Calculated properties

With PBEsol on r2SCAN geometries, we obtain for Ga migration by the vacancy mechanism in Nb2N (P-31m) (on Nb's site, paired with a vacancy of Nb, rich limits set by the pure elements or spontaneous vacancies, ignoring other compounds) (remark: the same calculation in r2SCAN missed its lab check; diffusion in real samples may be far faster) an activation energy for diffusion including vacancy formation in the niobium-rich limit of 5.99 eV and an activation energy for diffusion including vacancy formation in the nitrogen-rich limit of 4.38 eV.

With optB86b-vdW on r2SCAN geometries, we obtain for calcium diffusing by the vacancy mechanism in RuSi (Pm-3m) (on Si's site, paired with a vacancy of Si, rich limits set by the pure elements or spontaneous vacancies, ignoring other compounds) (remark: the same calculation in r2SCAN missed its lab check; may not be converged with the cell's size; diffusion in real samples may be far faster) an activation energy for diffusion including vacancy formation in the ruthenium-rich limit of 2.47 eV and an activation energy for diffusion including vacancy formation in the silicon-rich limit of 3.07 eV.

Calculations on iron diffusing by the vacancy mechanism in TaC (Fm-3m) (on C's site, paired with a vacancy of C, rich limits set by the pure elements or spontaneous vacancies, ignoring other compounds) with PBEsol on r2SCAN geometries (remark: the same calculation in r2SCAN missed its lab check; diffusion in real samples may be far faster) yield an activation energy for diffusion including vacancy formation in the tantalum-rich limit of 2.29 eV and an activation energy for diffusion including vacancy formation in the carbon-rich limit of 2.72 eV.

With optB86b-vdW on r2SCAN geometries, we obtain for K migration by the vacancy mechanism in IrO2 (P42/mnm) (on Ir's site, paired with a vacancy of Ir, rich limits set by the pure elements or spontaneous vacancies, ignoring other compounds) (remark: the same calculation in r2SCAN missed its lab check; a structure wasn't relaxed in its final electronic state; an upper bound; diffusion in real samples may be far faster) an activation energy for diffusion including vacancy formation in the iridium-rich limit of 6.87 eV and an activation energy for diffusion including vacancy formation in the oxygen-rich limit of 4.03 eV.

Calculations on rhodium diffusing by the vacancy mechanism in TiSi (Pnma) (on Ti's site, paired with a vacancy of Ti, axes b < c < a, rich limits set by the pure elements or spontaneous vacancies, ignoring other compounds) with PBEsol on r2SCAN geometries (remark: the same calculation in r2SCAN missed its lab check; diffusion in real samples may be far faster) yield an activation energy for diffusion including vacancy formation in the titanium-rich limit of 6.26 eV and an activation energy for diffusion including vacancy formation in the silicon-rich limit of 4.56 eV.

With DFT-r2SCAN, we obtain for chromium diffusing by the vacancy mechanism in RuTi (Pm-3m) (on Ru's site, paired with a vacancy of Ru, rich limits set by the pure elements or spontaneous vacancies, ignoring other compounds) (remark: this method missed its lab check; an upper bound; diffusion in real samples may be far faster) an activation energy for diffusion including vacancy formation in the ruthenium-rich limit of 7.16 eV and an activation energy for diffusion including vacancy formation in the titanium-rich limit of 5.47 eV.

Calculations on Ag migration by the vacancy mechanism in TiSi2 (Cmcm) (on Si's site, paired with a vacancy of Si, axes a < c < b, rich limits set by the pure elements or spontaneous vacancies, ignoring other compounds) with optB86b-vdW on r2SCAN geometries (remark: the same calculation in r2SCAN missed its lab check; diffusion in real samples may be far faster) yield an activation energy for diffusion including vacancy formation in the titanium-rich limit of 0.84 eV and an activation energy for diffusion including vacancy formation in the silicon-rich limit of 1.69 eV.

Calculations on antimony diffusing by the vacancy mechanism in Ru (P63/mmc) (on Ru's site, paired with a vacancy of Ru) with optB86b-vdW on r2SCAN geometries (remark: the same calculation in r2SCAN missed its lab check on differences between solutes) yield an intrinsic diffusion activation energy (equilibrium vacancies) of 4.73 eV and a diffusion activation energy at constant vacancy concentration of 1.80 eV.

With PBEsol on r2SCAN geometries, we obtain for iron diffusing by the vacancy mechanism in TiB2 (P6/mmm) (on Ti's site, paired with a vacancy of Ti, rich limits set by the pure elements or spontaneous vacancies, ignoring other compounds) (remark: the same calculation in r2SCAN missed its lab check; may not be converged with the cell's size; diffusion in real samples may be far faster) an activation energy for diffusion including vacancy formation in the titanium-rich limit of 10.82 eV and an activation energy for diffusion including vacancy formation in the boron-rich limit of 7.44 eV.

With RPBE on r2SCAN geometries, we obtain for Zr migration by the vacancy mechanism in RuAl (Pm-3m) (on Al's site, paired with a vacancy of Al, rich limits set by the pure elements or spontaneous vacancies, ignoring other compounds) (remark: the same calculation in r2SCAN missed its lab check; a structure wasn't relaxed in its final electronic state; an upper bound; the vacancy wasn't relaxed in its final electronic state; diffusion in real samples may be far faster) an activation energy for diffusion including vacancy formation in the ruthenium-rich limit of 5.15 eV and an activation energy for diffusion including vacancy formation in the aluminum-rich limit of 6.41 eV.

With optB86b-vdW on r2SCAN geometries, we obtain for iridium diffusing by the vacancy mechanism in Ta2AlC (P63/mmc) (on Al's site, paired with a vacancy of Al) (remark: the same calculation in r2SCAN missed its lab check; diffusion in real samples may be far faster) an E_a for diffusion, equilibrium c_v, vs. bulk Al of 3.77 eV.

With RPBE on r2SCAN geometries, we obtain for iridium diffusing by the vacancy mechanism in TaSi2 (P6222) (on Si's site, paired with a vacancy of Si, rich limits set by the pure elements or spontaneous vacancies, ignoring other compounds) (remark: the same calculation in r2SCAN missed its lab check; diffusion in real samples may be far faster) an activation energy for diffusion including vacancy formation in the tantalum-rich limit of 1.79 eV and an activation energy for diffusion including vacancy formation in the silicon-rich limit of 2.46 eV.

With DFT-r2SCAN, we obtain for vanadium diffusing by the vacancy mechanism in Ti2AlN (P63/mmc) (on Al's site, paired with a vacancy of Al) (remark: this method missed its lab check; an upper bound; diffusion in real samples may be far faster) an E_a for diffusion, equilibrium c_v, vs. bulk Al of 4.18 eV.

Calculations on potassium diffusing by the vacancy mechanism in Ti2AlC (P63/mmc) (on Al's site, paired with a vacancy of Al) with optB86b-vdW on r2SCAN geometries (remark: the same calculation in r2SCAN missed its lab check; a structure wasn't relaxed in its final electronic state; diffusion in real samples may be far faster) yield an E_a for diffusion, equilibrium c_v, vs. bulk Al of 3.49 eV.

With PBEsol on r2SCAN geometries, we obtain for Hf migration by the vacancy mechanism in VN (P-6m2) (on V's site, paired with a vacancy of V, rich limits set by the pure elements or spontaneous vacancies, ignoring other compounds) (remark: the same calculation in r2SCAN missed its lab check; a structure wasn't relaxed in its final electronic state; diffusion in real samples may be far faster) an activation energy for diffusion including vacancy formation in the vanadium-rich limit of 6.87 eV and an activation energy for diffusion including vacancy formation in the nitrogen-rich limit of 4.11 eV.

With PBEsol on r2SCAN geometries, we obtain for Ge migration by the vacancy mechanism in HfC (Fm-3m) (on Hf's site, paired with a vacancy of Hf, rich limits set by the pure elements or spontaneous vacancies, ignoring other compounds) (remark: the same calculation in r2SCAN missed its lab check; diffusion in real samples may be far faster) an activation energy for diffusion including vacancy formation in the hafnium-rich limit of 11.24 eV and an activation energy for diffusion including vacancy formation in the carbon-rich limit of 10.02 eV.

With RPBE on r2SCAN geometries, we obtain for osmium diffusing by the vacancy mechanism in NbN (P-6m2) (on Nb's site, paired with a vacancy of Nb, rich limits set by the pure elements or spontaneous vacancies, ignoring other compounds) (remark: the same calculation in r2SCAN missed its lab check; diffusion in real samples may be far faster) an activation energy for diffusion including vacancy formation in the niobium-rich limit of 5.16 eV and an activation energy for diffusion including vacancy formation in the nitrogen-rich limit of 3.25 eV.

With RPBE on r2SCAN geometries, we obtain for copper diffusing by the vacancy mechanism in Ni2Al3 (P-3m1) (on Ni's site, paired with a vacancy of Ni, rich limits set by the pure elements or spontaneous vacancies, ignoring other compounds) (remark: the same calculation in r2SCAN missed its lab check; diffusion in real samples may be far faster) an activation energy for diffusion including vacancy formation in the nickel-rich limit of 4.43 eV and an activation energy for diffusion including vacancy formation in the aluminum-rich limit of 2.94 eV.

Calculations on Ag migration by the vacancy mechanism in OsAl (Pm-3m) (on Al's site, paired with a vacancy of Al, rich limits set by the pure elements or spontaneous vacancies, ignoring other compounds) with RPBE on r2SCAN geometries (remark: the same calculation in r2SCAN missed its lab check; an upper bound; diffusion in real samples may be far faster) yield an activation energy for diffusion including vacancy formation in the osmium-rich limit of 4.36 eV and an activation energy for diffusion including vacancy formation in the aluminum-rich limit of 5.09 eV.

With RPBE on r2SCAN geometries, we obtain for La migration by the vacancy mechanism in HfN (Fm-3m) (on Hf's site, paired with a vacancy of Hf, rich limits set by the pure elements or spontaneous vacancies, ignoring other compounds) (remark: the same calculation in r2SCAN missed its lab check; diffusion in real samples may be far faster) an activation energy for diffusion including vacancy formation in the hafnium-rich limit of 4.89 eV and an activation energy for diffusion including vacancy formation in the nitrogen-rich limit of 4.12 eV.

With DFT-r2SCAN, we obtain for K migration by the vacancy mechanism in TiC (Fm-3m) (on Ti's site, paired with a vacancy of Ti, rich limits set by the pure elements or spontaneous vacancies, ignoring other compounds) (remark: this method missed its lab check; an upper bound; a lower path may be missing; diffusion in real samples may be far faster) an activation energy for diffusion including vacancy formation in the titanium-rich limit of 5.46 eV and an activation energy for diffusion including vacancy formation in the carbon-rich limit of 4.66 eV.

With optB86b-vdW on r2SCAN geometries, we obtain for beryllium diffusing by the vacancy mechanism in NiSi2 (Fm-3m) (on Si's site, paired with a vacancy of Si, rich limits set by the pure elements or spontaneous vacancies, ignoring other compounds) (remark: the same calculation in r2SCAN missed its lab check; an upper bound; diffusion in real samples may be far faster) an activation energy for diffusion including vacancy formation in the nickel-rich limit of 1.57 eV and an activation energy for diffusion including vacancy formation in the silicon-rich limit of 2.06 eV.

Calculations on potassium diffusing by the vacancy mechanism in ScAl (Pm-3m) (on Al's site, paired with a vacancy of Al, rich limits set by the pure elements or spontaneous vacancies, ignoring other compounds) with RPBE on r2SCAN geometries (remark: the same calculation in r2SCAN missed its lab check; the whole cell distorts, so it may depend on the cell's size; diffusion in real samples may be far faster) yield an activation energy for diffusion including vacancy formation in the scandium-rich limit of 2.45 eV and an activation energy for diffusion including vacancy formation in the aluminum-rich limit of 3.31 eV.

Calculations on Y migration by the vacancy mechanism in Au (Fm-3m) (on Au's site, paired with a vacancy of Au) with optB86b-vdW on r2SCAN geometries (remark: the same calculation in r2SCAN missed its lab check on differences between solutes) yield an intrinsic diffusion activation energy (equilibrium vacancies) of 1.22 eV and a diffusion activation energy at constant vacancy concentration of 0.61 eV.